Calculated properties

Task: estimate the r2SCAN+rVV10 result for monoclinic AlSr3N3(10-2) (#14).
Answer: E_surf 1.08 J m⁻²